First-principles data

| Crystal | System | Functional | Average effective coordination number of O | d_mean(O), bond length [Å] |
|---|---|---|---|---|
| sodium and indium co-doped ZnO, hexagonal BN-like polymorph with planarity enforced, 8.33% and 8.33% of cation sites respectively | unstressed, disorder represented by a single Zn₄₀Na₄In₄O₄₈ quasirandom cell | r²SCAN+rVV10 | 4.4 | 2.046 |
| HfO₂:(Al,W) in the polar Pca2₁ phase, on 12.5% and 6.25% of cation sites respectively | unstressed, disorder represented by a single Hf₂₆Al₄W₂O₆₄ quasirandom cell | r²SCAN+rVV10 | 3.0 | 2.066 |